First-principles data

ωB97M-V//ωB97X-D3(BJ) gives the gas-phase dissociation tBuCOOH → (CH3)2CC(O)OH + CH3 (parent molecule: pivalic acid) (remark: not checked against measurements) a bond dissociation energy at 0 K of 3.31 eV.